Computed values

With rev-vdW-DF2, we obtain for an ordered monolayer of the thiol C12H26S (R-SH → RS* + ½ H2, R = dodecyl) on unmodified tantalum (110) (remark: not checked against measurements; a small difference, which magnifies errors) a reaction energy ΔE_r per molecule inserted into the monolayer (from 3.72 to 4.35 molecules/nm², negative if downhill) of -3.4 eV and a reaction energy ΔE_r per molecule inserted into the monolayer (from 4.35 to 5.21 molecules/nm², negative if downhill) of -2.8 eV.

Calculations on an inhibitor layer of (dimethylamino)dimethyl(octyl)silane (bound by SiMe2(nOct)(NMe2) + H* → SiC10H23* + C2H7N) on amorphous SiO2 with 4.1 OH per nm² (1.45 nm² cell) with r2SCAN+rVV10 (remark: this method missed its lab check on layers' densities and losses; one patch of a glass that a learned potential made; the slab has a lower form) yield a reaction energy per newly adsorbed molecule as the surface density rises from 0 to 0.7 molecules/nm² of -1.47 eV, a reaction energy per newly adsorbed molecule as the surface density rises from 0.7 to 1.4 molecules/nm² of -1.33 eV, a reaction energy per newly adsorbed molecule as the surface density rises from 1.4 to 2.1 molecules/nm² of -1.03 eV, a reaction energy per newly adsorbed molecule as the surface density rises from 2.1 to 2.8 molecules/nm² of -1.06 eV and a reaction energy per newly adsorbed molecule as the surface density rises from 2.8 to 3.4 molecules/nm² of -0.58 eV.